Calculated properties

Task: estimate the PET-MAD-S 1.6 (machine-learned potential) result for AuSnSb (P-43m).
Answer: E_form 0.0 eV/atom

Q: What does rVV10 give for Pt2NiCu3 (C2/m)?
A: The density of states N(E) averaged over approximately EF ± 0.2 eV is 0.598 states/eV per atom.

Task: estimate the AM05 result for Sc3Pd2Al4 (P-6) (lattice fixed to that of Sc3Pd2In4).
Answer: theoretical bandgap 0.0 eV

Task: estimate the SCAN result for Sn3Ge2SiN8 (R3m).
Answer: theoretical bandgap 1.0 eV

Task: estimate the TASK result for CH4N2Se (Pmc2_1).
Answer: theoretical minimum vertical band gap 3.994 eV

Q: What does HSEsol+SOC give for V2ReS6 (Cm) (uniaxial [010] strain of -0.75%)?
A: The density of states N(E) averaged over approximately EF ± 0.2 eV is 0.303 states/eV per atom.

Task: estimate the DFT-HSE06 result for Cd3HgTe4 (Fmm2) (uniaxial [110] strain of -0.75%).
Answer: distance from Cd to its farthest first-shell neighbor 2.841 Å

Task: estimate the DFT-PBEsol result for CrZn (P4/nmm) (up-up-down-down magnetic structure).
Answer: atomic volume 12 Å3/atom

Q: What does GFN1-xTB (tight binding) give for Ga4AlP5 (I-4m2) (remark: without LO-TO splitting)?
A: The maximum zone-center phonon frequency (no LO-TO splitting) is 395 1/cm.

Task: estimate the GFN1-xTB (tight binding) result for InB3N3P (Amm2) (2 GPa).
Answer: density of states N(E) averaged over approximately EF ± 0.2 eV 0.330 states/eV per atom

Q: What does r2SCAN+D3(BJ) give for C22H24Se4 (P-1) (lattice fixed to that of C22H24S4) (remark: doubtful)?
A: The CBM effective mass is 6.70 m₀.

Q: What does DFT-HSE06 give for MnIrCoGe (F-43m)?
A: The magnetic moment is 1.3 μB per atom.

Task: estimate the DFT-r2SCAN result for Fe2Co3Al (C2/m).
Answer: magnetic moment 1.7 μB per atom

Task: estimate the DFT-HSE06 result for PtNi7 (P-6m2) ((0001) biaxial strain, ε = +1.2%).
Answer: theoretical bandgap 0.0 eV

Q: What does DFT-PBEsol give for TiSn4C5 (P3m1)?
A: The hole conductivity effective mass (directional harmonic mean) is 0.453 m₀ and the median ħω of optical transitions is 4.329 eV.

Q: What does DFT-PBEsol give for Hf3NbC2Si2 (P3m1)?
A: The density of states N(E) averaged over approximately EF ± 0.4 eV is 0.390 states/eV per atom.

Task: estimate the DFT-HSE06 result for molybdenum diphosphide (C2/m).
Answer: density of states N(E) averaged over approximately EF ± 0.2 eV 0.122 states/eV per atom, polycrystalline shear modulus in the Voigt-Reuss-Hill approximation 137.1 GPa, E_VRH 335.9 GPa, VRH Poisson's ratio 0.226, polycrystalline longitudinal sound velocity 7.949 km s⁻¹ and polycrystalline shear wave velocity 4.732 km s⁻¹

Q: What does DFT-HSE06 give for Nb2CoZn (P4/mmm) (remark: doubtful: the reference from which the result counts may be unsound)?
A: The E_form is 0.1 eV/atom.

Task: estimate the DFT-HSE06 result for Ca2RuIrO6 (C2/m) (remark: doubtful).
Answer: magnetic moment 0.1 μB per atom

Task: estimate the r2SCAN-L result for ε-dititanium nitride (+1.5% shear, axes [110] and [001]).
Answer: density of states N(E) averaged over approximately EF ± 0.2 eV 0.480 states/eV per atom

Task: estimate the MACE-MPA-0 (machine-learned potential) result for Ti2HfIr2CoAl2 (P-4m2).
Answer: atomic volume 15 Å3/atom

Task: estimate the MACE-MPA-0 (machine-learned potential) result for Cu5Au2Al (I4/mmm) (lattice fixed to that of Cu5Zn2Al).
Answer: elastic modulus C44 84.86 GPa, VRH Poisson's ratio 0.367, polycrystalline longitudinal sound velocity 4.825 km s⁻¹, polycrystalline shear wave velocity 2.209 km s⁻¹ and elastic-constant Debye temperature TD 317.4 K

Q: What does DFT-PBEsol give for IrCo2PtAl4 (R-3m)?
A: The E_form is -0.8 eV/atom.

Q: What does PET-OMat-S (machine-learned potential) give for CuRuTi2 (P4/mmm)?
A: The elastic modulus C44 is 73.46 GPa, the VRH Poisson's ratio is 0.305, the polycrystalline longitudinal sound velocity is 5.803 km s⁻¹, the polycrystalline shear wave velocity is 3.074 km s⁻¹ and the elastic-constant Debye temperature TD is 418.5 K.

Q: What does mBEEF give for MgSc2Co (P4/mmm)?
A: The E_form is -0.3 eV/atom.

Q: What does r2SCAN+rVV10 give for Ta3NiO8 (Cm)?
A: The theoretical bandgap is 0.0 eV.

Q: What does DFT-r2SCAN give for Ti4Mn2Rh4Au2Al3Ga (Fmm2) (+3% uniaxial strain along [010])?
A: The density of states N(E) averaged over approximately EF ± 0.4 eV is 0.370 states/eV per atom, the strain-induced change in total energy is 8.029 meV atom⁻¹ and the uniaxial stress (tension positive) is 5.981 GPa.

Task: estimate the DFT-PBEsol result for Sn2PbCdTe4 (Cmmm).
Answer: E_form -0.3 eV/atom

Task: estimate the PET-MAD-S 1.6+D3(BJ) (machine-learned potential) result for Cd2SiGeP3Bi (P1) (remark: without LO-TO splitting).
Answer: maximum zone-center phonon frequency (no LO-TO splitting) 446 1/cm

Q: What does TASK give for Ga2AlB2As5 (Imm2)?
A: The hole conductivity effective mass (directional harmonic mean) is 0.207 m₀.

Task: estimate the DFT (LDA) result for LiCu2SbSe4 (I-42m).
Answer: theoretical bandgap 0.0 eV

Q: What does DFT-PBEsol give for SrLaPt2P2 (P-3m1)?
A: The elastic modulus C33 is 134.8 GPa, the elastic modulus C44 is 43.66 GPa, the VRH Poisson's ratio is 0.307, the polycrystalline longitudinal sound velocity is 4.378 km s⁻¹, the polycrystalline shear wave velocity is 2.309 km s⁻¹ and the elastic-constant Debye temperature TD is 278.2 K.